Computed values

* VWIr2 in Cmmm: LDA calculated energy band gap 0.00 eV
* Tl<sub>2</sub>LiYI<sub>6</sub> in Fm-3m: N12 (remark: doubtful) directionally averaged hole effective mass (harmonic mean) 0.934 m0
* CdZn3O4 in R3m, -1.6% biaxial strain in the (11-20) plane: GGA-PBEsol strain-induced change in total energy 3.693 meV atom⁻¹, avg. in-plane stress (+ = tension) -2.822 GPa
* Sc<sub>2</sub>C in P-3m1, biaxially strained by +0.5% in the (0001) plane: r²SCAN+D3(BJ)-ATM N(E) within ~0.2 eV of E<sub>F</sub> 0.776 states/eV per atom, mean carrier speed at the Fermi energy 2.182 10⁵ m/s, strain-induced change in total energy 0.702 meV atom⁻¹, avg. in-plane stress (+ = tension) 1.275 GPa
* Ti<sub>2</sub>SnN in R-3m: LDA N(E) within ~0.2 eV of E<sub>F</sub> 0.708 states/eV per atom, mean carrier speed at the Fermi energy 3.809 10⁵ m/s
* Hg<sub>4</sub>TeSe<sub>3</sub> in P-43m: PBEsol+D3(BJ) mixing enthalpy with respect to F-43m HgTe and F-43m HgSe 7.564 meV atom⁻¹
* BaSrZn<sub>4</sub> in Imm2: HISS calculated energy band gap 0.00 eV
* RbSbTe<sub>2</sub> in R-3m: HLE17 (remark: doubtful) directionally averaged hole effective mass (harmonic mean) 1.255 m0